Computed values

formula  space group  functional  result
FeRh₂Ga₃  P4/mmm  WC  calculated band-gap energy 0.00 eV
SnSe₂  R3̄m  rev-vdW-DF2  bulk modulus B 28 GPa
RbKNaP  P6₃mc  PET-MAD-S 1.6 (machine-learned potential)  G_VRH 10.22 GPa; aggregate Young's modulus Y (VRH) 25.25 GPa; C11 35.30 GPa; C12 11.22 GPa; C13 9.90 GPa; C33 18.14 GPa
LiPAsN  I2₁2₁2₁  r2SCAN  volume 14.4 Å³ per atom